DFT results

r2SCAN predicts that β-SnF2 has a static dielectric constant ε_0 of 13.5.